Task: estimate the GGA-PBEsol result for Mn8B3C in P422.
Answer: compression modulus 355 GPa

Q: What does GGA-PBEsol give for SnPbGe3Si3 in Pm?
A: The compression modulus is 62 GPa.